Calculated properties

A niobium dopant on a tungsten site (site 3 of 3) in W3MoO12 [P4mm] (substituted fraction x = 1/6) was studied in GGA-PBEsol, where its a-axis lattice constant equals 5.343 Å, its cell length c equals 7.884 Å, its mean dopant-site bond length (CN = 5) equals 1.920 Å and its atomic volume change ΔΩ/Ω0 equals 0.931 %.
Within GGA-PBE, a (100)-oriented surface of Ga2PAs [C2/m] (thickness t = 6.6 Å) is found to have a γ_surf of 0.61 J m-2.
A neutral missing aluminum atom (site 2 of 3) in Al3PAs2 [Cc] (calculated in a cell of 36 atoms) was studied in PBE+D3(BJ) (remark: doubtful: the moment doesn't fit the electron count, so bands are partly filled on this k-mesh), where its net spin magnetic moment per cell equals 1.333 μB and its maximum local spin moment equals 0.294 μB.
Within rev-vdW-DF2, Ge4SSe2Te [Pm] is found to have a Voigt–Reuss–Hill shear modulus of 18.30 GPa, a Young's modulus (Voigt–Reuss–Hill average) of 45.42 GPa and a polycrystalline Poisson's ratio ν (Hill average) of 0.241.
In experiments on AuSb2 (Pa-3), a = 6.65 Å (C2 (pyrite type), diffraction). Within GGA-PBE, pyrite-type gold diantimonide is found to have an a-axis lattice constant of 6.777 Å.
PbSi3Ge4 [P-43m] was studied in PET-OMAD-S (machine-learned potential), where its compression modulus equals 66 GPa.
Within GGA-PBEsol, CsK3S6 [Cm] is found to have a volume per atom of 27.7 Å^3/atom.
Within GGA-PBEsol, CuPd [R-3m] is found to have a direction-averaged Drude plasma frequency of 5.936 eV, an ωp (basal plane) of 5.949 eV, a c-axis unscreened plasma energy of 5.908 eV, a mean ρ0 × λ over crystal directions of 8.948 10⁻¹⁶ Ω m², a ρλ figure of merit for basal-plane transport of 8.917 10⁻¹⁶ Ω m² and a ρλ along the c-axis of 9.009 10⁻¹⁶ Ω m².
The (11-20) surface of InGa2AlSb4 [R3m] (11.0 Å film) was studied in r2SCAN+rVV10, where its ionization potential equals 4.84 eV.
Within GGA-PBE, the (110) surface of CrNbO4 [I41md] (4.7 Å film) is found to have a γ_surf of 0.86 J m-2.
A neutral Sb vacancy in NiSbSe [P213] (24-atom cell) was studied in r2SCAN meta-GGA, where its mean density of states in a window of roughly ±0.4 eV centred on EF equals 0.524 states/eV per atom.
A (11-20)-oriented surface of Cd2SeTe [P3m1] (thickness t = 6.7 Å) was studied in DFT-LDA, where its CBM depth below vacuum equals 3.99 eV.
Within GGA-PBEsol, LiAg3 [Pm-3m] (remark: doubtful: the cell and its end members may not have kept one structure) is found to have a ΔH_mix from the Fm-3m end members Li and Ag of -129.4 meV/atom.
Within GGA-PBE, a 2D sheet of Pb2SeS (remark: doubtful) is found to have an ionization potential of 6.59 eV.
A neutral antimony antisite on the arsenic site in In3Sb2As [P21] (calculated in a cell of 24 atoms) was studied in GGA-PBE, where its average outward movement of the atoms coordinating the defect site equals 0.126 Å and its maximum host-atom displacement equals 0.133 Å.
A (110)-oriented surface of rocksalt cesium fluoride [Fm-3m] (thickness t = 8.5 Å) was studied in RPBE, where its CBM depth below vacuum equals 0.87 eV.
The neutral hydrogen interstitial in In6PAs5 [P3m1] (36-atom host supercell, chemical potentials taken from the elemental phases) was studied in r2SCAN+D4 (remark: doubtful: it includes the strain energy of another functional's geometry), where its defect formation energy equals 1.61 eV.
Within GGA-PBEsol, a neutral missing nitrogen atom (site 4 of 6) in In2GaN3 [Pm] (calculated in a cell of 24 atoms) is found to have an average outward movement of the atoms coordinating the defect site of -0.013 Å and a maximum host-atom displacement of 0.208 Å.
Within MS2, a (110)-oriented surface of ZrSnSe4 [Imma] (thickness t = 8.2 Å) (remark: doubtful: it includes the strain energy of another functional's geometry) is found to have a γ_surf of 0.31 J m-2.
Within PET-MAD-S 1.6 (machine-learned potential), a (11-20)-oriented surface of InGaNAs [R3m] (thickness t = 7.4 Å) is found to have a γ_surf of 0.68 J m-2.
Within PBE+D3(BJ), antimony(III) sulfide [Pnma] is found to have an electron effective mass of 0.52 m_0.
Within PBE+SOC, WMoC [Pnc2] is found to have a mean density of states in a window of roughly ±0.4 eV centred on EF of 0.540 states/eV per atom.
The neutral hydrogen interstitial in willemite-II silicon nitride (supercell size: 28 atoms, chemical potential limit: Si-rich) was studied in LAK (remark: doubtful: it includes the strain energy of another functional's geometry), where its defect formation energy equals 4.18 eV.
Experimentally, bulk MgSe (zinc blende, F-43m) has a band gap of 4.05 eV (300 K). Within HSE06@PBE, a (110)-oriented surface of zincblende magnesium selenide (thickness t = 8.4 Å) is found to have a calculated electronic band gap of 3.72 eV.